Calculated properties

With PBEsol, we obtain for InMgN₂Ti₄ (P6̄m2) a lowest optical phonon at the zone centre (negative if imaginary) of 79.86 cm⁻¹.
With r2SCAN+rVV10, we obtain for P incorporated on the S sublattice (P_S) in a sheet of ordered InTe₀.₅S₀.₅ (1 in every 9 substituted) (remark: doubtful) an ionization energy of 5.85 eV.
Calculations on Sn incorporated on the P sublattice (Sn_P) (site 1 of 2) in alpha-phosphorus(V) nitride (C2/c) (1 in every 12 substituted) with SCAN yield a net spin moment of the cell of 0.999 μB and a largest spin moment on one atom of 0.229 μB.
Calculations on a neutral Sr vacancy (V_Sr) in Al₁₂Sr (I4/mmm) (52-atom cell, Al-rich growth conditions) with LDA (remark: doubtful: it includes the strain energy of another functional's geometry) yield a formation energy of 1.85 eV.
With r2SCAN+rVV10, we obtain for Ca₂CuP₂Pd (P6̄m2) (remark: doubtful) a density of states within about 0.4 eV of the Fermi level of 0.241 states/eV per atom.
With rVV10, we obtain for a sheet of Cd₂H₂O₃ (P3̄m1) (1-layer-thick film) an ionization energy of 4.09 eV.
With PBEsol, we obtain for K2Fe2AlGaH12 (C2) a volume of 10.3 Å³ per atom.
Calculations on Pd5Au2Sb (I4/mmm) with PBEsol yield a bulk modulus of 185 GPa.
Calculations on the (001) surface of Rb2CuCl2Br2 (Cmce) (7.1 Å film) with LDA yield a largest spin moment on one atom of 0.435 μB.
With HSE06, we obtain for the delta-NbNi₃ (001) surface (9.0 Å slab) a work function of 4.26 eV.
With r2SCAN+rVV10, we obtain for FeC₆N₆H₈O₂ (C2/m) a calculated gap between filled and empty levels of 0.833 eV.
Calculations on a neutral Ti vacancy in TaTi4C5 (I4/m) (30-atom cell) with r2SCAN yield a mean outward shift of the defect site's first shell of neighbours of 0.077 Å and a largest shift of a host atom of 0.096 Å.
With HSEsol, we obtain for IrRhCoAl3 (P4mm) a magnetic moment of 0.13 μB per atom.
Calculations on N incorporated on the C sublattice (N_C) in aluminium monoxycarbide (P4̄m2) (1 in every 8 substituted) with N12 (remark: doubtful) yield a net spin moment of the cell of 0.333 μB and a largest spin moment on one atom of 0.004 μB.
With SOGGA, we obtain for O incorporated on the N sublattice (O_N) in AtH₄N (P4̄3m) (1 in every 8 substituted) (remark: doubtful) a net spin moment of the cell of 0.405 μB and a largest spin moment on one atom of 0.025 μB.
Calculations on Ru incorporated on the Ir sublattice (Ru_Ir) in InIrY₄ (F4̄3m) (1 in every 4 substituted) with r2SCAN+rVV10 yield a substitution energy of 1.26 eV.
Calculations on RbGeF2Cl (P21/m) with HSE06 yield a calculated band gap of 4.82 eV.
With PBEsol, we obtain for Cr incorporated on the vanadium sublattice (Cr_V) in zircon-type yttrium vanadate (1 in every 8 substituted) a substitution energy of 2.58 eV.
With r2SCAN+D3(BJ), we obtain for a neutral Cu interstitial in MgZn2Se3 (I-4m2) (30-atom cell, from the pure elements) a formation energy of 2.81 eV.
With HSE06, we obtain for the AgAuCoSn₂ (112̄0) surface (P3m1) (8.7 Å slab) a magnetic moment of 0.36 μB per atom.
With HSE06, we obtain for Cu incorporated on the Zn sublattice (Cu_Zn) in Al₂HfZn (P4/mmm) (1 in every 8 substituted) a density of states within about 0.4 eV of the Fermi level of 0.217 states/eV per atom.
With HSE06, we obtain for a (10-10) film of Ti2Rh3Cu (about 7 Å thick ({211} on the underlying cubic axes), with Mn for the outermost Cu) a work function of 3.78 eV.
With r2SCAN, we obtain for AuCa₂Ga (Amm2) a volume of 25.8 Å³ per atom.
With r2SCAN, we obtain for neutral antisite Ru on the Pt sublattice (Ru_Pt) in HfPtRuSi₂ (I4̄m2) (simulation box of 45 atoms) a mean outward shift of the defect site's first shell of neighbours of -0.064 Å and a largest shift of a host atom of 0.079 Å.